Crystal & Case & Functional & Remark & ¹⁷O quadrupolar coupling constant C_Q [MHz] & Asymmetry parameter η of the electric field gradient tensor \\
\hline
amorphous phase of In-Ga-Zn-O with 3:1:2 cation stoichiometry & O atom (bonded to 3 In at 2.03 to 2.12 Å), sample 3, generated by quenching, no defect introduced & r2SCAN meta-GGA & such values missed their lab check; a learned potential made the glass & 6.14 & 0.55 \\